Task: estimate the r2SCAN ΔSCF on r2SCAN+rVV10 geometries result for a surface Ru atom (bonded to H and 9 Ru, and to Se of the adsorbate; 1.1 Å below the adsorbate-free surface's top heavy atom) beside reacted H2Se (split into HSe (on Ru) and H (on Ru)) on Ru(0001)-(2×2) with 0.25 ML of O in hcp sites (coverage 0.99 per nm²) (remark: its lab check passed, but had no case like this; other products may be lower).
Answer: Ru 3d5/2 BE (vs. EF, one-point calibration to experiment) 279.65 eV, Ru 3d5/2 relative binding energy (substrate line set to zero) -0.35 eV, Ru 3d5/2 initial-state shift vs. the substrate line -0.32 eV and final-state component of the Ru 3d5/2 CLS (referenced to the substrate line) -0.03 eV